amorphous Ga2O3, O atom (bonded to 3 Ga; 2.62 Å from the defect) at interstitial H (charge -1; as H on metal; nearest metals Ga at 1.6 Å, Ga at 2.4 Å, Ga at 2.6 Å, Ga at 2.9 Å and Ga at 2.9 Å) by LAK on r2SCAN geometries (remark: such values missed their lab check; a learned potential made the glass; the structure isn't a minimum in HSE06; usually not the lowest form at this charge) → ¹⁷O quadrupole coupling constant (C_Q) 5.01 MHz
non-crystalline InGaZnO4, O atom (bonded to 1 In, 1 Ga and 1 Zn; 3.97 Å from the defect) at an O vacancy holding one H (charge +1; as H on metal; the missing O was bonded to 2 In, 1 Ga and 1 Zn; nearest metals In at 2.0 Å, Zn at 2.1 Å, Ga at 2.2 Å, In at 2.8 Å and Zn at 3.2 Å) by LAK on r2SCAN geometries (remark: such values missed their lab check; a learned potential made the glass) → ¹⁷O quadrupole coupling constant (C_Q) 3.97 MHz